Computed values

With r²SCAN+rVV10, we obtain for an antiparallel WS$_2$-on-MoS$_2$ heterobilayer with AbA CbC stacking (stacking listed bottom to top, anions in uppercase, strained to a common in-plane lattice constant, symmetric dual-gate doping, electronic temperature 300 K, fixed atomic positions) (remark: not checked against measurements) an electronic free energy relative to AbA BaB stacking with 3×10¹³ holes per cm² of 16.50 meV per unit cell, an electronic free energy relative to AbA BaB stacking with 1×10¹³ holes per cm² of 16.40 meV per unit cell, an electronic free energy relative to AbA BaB stacking with 0.3×10¹³ holes per cm² of 16.32 meV per unit cell, an electronic free energy relative to AbA BaB stacking with no carriers of 16.28 meV per unit cell, an electronic free energy relative to AbA BaB stacking with 0.3×10¹³ electrons per cm² of 16.27 meV per unit cell and an electronic free energy relative to AbA BaB stacking with 1×10¹³ electrons per cm² of 16.24 meV per unit cell.